DFT results

[DFT-PBEsol] tritin tetranitride (space group P31c, No. 159): K0 = 119 GPa; vs experiment: Sn3N4 (γ, spinel, Fd-3m): bulk modulus = 149 GPa (equation of state)
[MACE-MPA-0 (machine-learned potential)] PbSnZr2O6 (space group P4/mmm, No. 123): volume per atom = 14.8 Å³/atom
[GW (G₀W₀@PBEsol)] KLaHf2O6 (space group Amm2, No. 38): theoretical band-gap energy = 5.59 eV
[PBE+D3] Bi3Sb (space group Pm), +2.25% uniaxial strain along [001]: total energy per atom referenced to zero strain = 2.498 meV per atom, σ (uniaxial, tension positive) = 0.961 GPa